orthorhombic lanthanum monogermanide(021) slab (Cmcm, no. 63) by RPBE → adsorption energy of intact NH3 (RPBE) -0.54 eV
TiP-type HfAs(10-10) slab (P6_3/mmc, no. 194) by RPBE → adsorption energy of intact NH3 (RPBE) -0.92 eV